First-principles data

W₂SSeTe₂ [P3m1], neutral Se vacancy, 24 atoms per supercell, pure elements as reference by optB88-vdW (remark: doubtful: it includes the strain energy of another functional's geometry) → formation energy E_f 3.11 eV
NbAlN2 [P-3m1], (11-20) surface, 7.2 Å film by PBEsol → workfunction 3.57 eV
HfZr₂N₃ [P-3m1] by LDA → mean density of states in a window of roughly ±0.2 eV centred on EF 0.304 states/eV per atom
YLuO3 [P3m1], Zr substituting for Lu (site 1 of 3), 16.7% Zr by PBE (remark: doubtful: the moment doesn't fit the electron count, so bands are partly filled on this k-mesh) → net spin magnetisation per cell 0.889 μB, largest local magnetic moment (spin contribution) 0.493 μB